Computed values

Compound	Symmetry	Case	Theory	Result
WSi2	I4/mmm	C11b structure, in shear on (013) along [100], other stresses relaxed	PBEsol	Cauchy shear stress at 1.4% shear strain 2.97 GPa; Cauchy shear stress at 3.5% shear strain 7.38 GPa; Cauchy shear stress at 7% shear strain 14.3 GPa; Cauchy shear stress at 10.5% shear strain 20.3 GPa; Cauchy shear stress at 14% shear strain 25.2 GPa; Cauchy shear stress at 17.5% shear strain 28.4 GPa
AlN	P6₃mc	ordered substitutional alloy with Mn occupying 1/8 of the Al sites, wurtzite, charge-neutral Al₇MnN₈ supercell, space group P3m1, (101̄0)[1̄21̄0] shear, other stress components relaxed	PBEsol	Cauchy shear stress at 1.4% shear strain 1.19 GPa; Cauchy shear stress at 3.5% shear strain 2.96 GPa; Cauchy shear stress at 7% shear strain 5.88 GPa; Cauchy shear stress at 10.5% shear strain 8.64 GPa; Cauchy shear stress at 14% shear strain 10.9 GPa; Cauchy shear stress at 17.5% shear strain 12.4 GPa
cubic AlAs	F4̄3m	pure shear stress on the (111) plane in the [112̄] direction	RPBE	Cauchy shear stress at 21% shear strain 4.61 GPa; Cauchy shear stress at 24.5% shear strain 5.00 GPa; Cauchy shear stress at 28% shear strain 5.31 GPa; Cauchy shear stress at 31.5% shear strain 5.52 GPa; Cauchy shear stress at 35% shear strain 5.59 GPa; Cauchy shear stress at 38.5% shear strain 5.59 GPa
cubic Mo	Im3̄m	(112)[1̄1̄1] shear test under a steady hydrostatic tensile preload of 2 GPa, otherwise free to deform, stress and strain zeroed after preloading	RPBE	Cauchy shear stress at 19.2% shear strain 14.4 GPa; Cauchy shear stress at 21% shear strain 13.8 GPa
cubic SiC	F4̄3m	pure shear stress on the (111) plane in the [1̄1̄2] direction	RPBE	Cauchy shear stress at 21% shear strain 37.8 GPa; Cauchy shear stress at 24.5% shear strain 43.0 GPa; Cauchy shear stress at 28% shear strain 46.6 GPa; Cauchy shear stress at 29.5% shear strain 47.1 GPa; Cauchy shear stress at 31.5% shear strain 46.2 GPa; Cauchy shear stress at 35% shear strain 38.3 GPa
Si	Fd-3m	in shear on (001) along [110], other stresses relaxed	r²SCAN	Cauchy shear stress at 21% shear strain 14.9 GPa; Cauchy shear stress at 24.5% shear strain 16.3 GPa; Cauchy shear stress at 28% shear strain 16.9 GPa; Cauchy shear stress at 29.8% shear strain 16.8 GPa; Cauchy shear stress at 31.5% shear strain 16.2 GPa
cubic Ta	Im3̄m	pure shear stress on the (112) plane in the [111̄] direction	r²SCAN	Cauchy shear stress at 11.4% shear strain 4.56 GPa; Cauchy shear stress at 12.2% shear strain 4.66 GPa; Cauchy shear stress at 14% shear strain 5.45 GPa; Cauchy shear stress at 17.5% shear strain 7.63 GPa; Cauchy shear stress at 21% shear strain 9.72 GPa; Cauchy shear stress at 24.5% shear strain 10.9 GPa
GaAs	F-43m	in shear on (110) along [001], other stresses relaxed	r²SCAN	Cauchy shear stress at 21% shear strain 11.6 GPa; Cauchy shear stress at 24.5% shear strain 13.0 GPa; Cauchy shear stress at 28% shear strain 14.0 GPa; Cauchy shear stress at 31.5% shear strain 14.3 GPa; Cauchy shear stress at 33.2% shear strain 14.0 GPa; Cauchy shear stress at 35% shear strain 13.4 GPa